First-principles data

We ran DFT (r2SCAN) on the oxygen vacancy with an added nitrogen atom near the interface of monoclinic HfO$_{2}$(001) deposited on amorphous SiO$_{2}$ (z = 0.5 Å into m-HfO$_{2}$, with z = 0 at interface 2) (remark: one site in one model; shallow levels aren't counted) and found that its thermodynamically stable charge state at E$_{F}$ = E$_{VBM}$ of monoclinic HfO$_{2}$ is 2 e and its thermodynamically stable charge q with E$_{F}$ at E$_{C}$ of monoclinic HfO$_{2}$ is -1 e.